crystal; space group; case; method; result
CsCuSe; Cmcm; -; r2SCAN+D4; volume 36.1 Å³ per atom
MnNiAl; P4/nmm; -; PET-OMat-S (machine-learned potential); volume 11.6 Å³ per atom
Co2Ni4AlGe5; I4/mmm; -; HSE; formation energy -0.13 eV per atom
InAl2N3; I-4m2; ε_biax = -0.5% in the (001) plane; r²SCAN; theoretical smallest direct gap 2.225 eV